{"formula": "Ti2VBC2", "sg": "Cmcm, orthorhombic", "case": "(010) facet", "xc": "r2SCAN", "surface energy [J/m²]": 2.1}
{"formula": "Cu2InBSe4", "sg": "I-4", "xc": "r²SCANh", "energy of formation [eV per atom]": -0.4}
{"formula": "SrCu16Be7SnSi7Te32", "sg": "P-42m", "xc": "r²SCAN, harmonic", "lowest optical phonon at Γ (negative if imaginary) by r2SCAN [cm⁻¹]": -11, "highest phonon at Γ without the LO shift by r2SCAN [cm⁻¹]": 479, "lowest phonon among the waves that double the cell (negative if imaginary) by r2SCAN [cm⁻¹]": -9, "most imaginary phonon (negative, or 0 if there is none) by r2SCAN [cm⁻¹]": -11, "top of the phonon spectrum by r2SCAN [cm⁻¹]": 480}
{"formula": "SnGe15Si8", "sg": "P-42m, tetragonal", "case": "(001) facet", "xc": "r2SCAN", "surface energy [J/m²]": 1.0}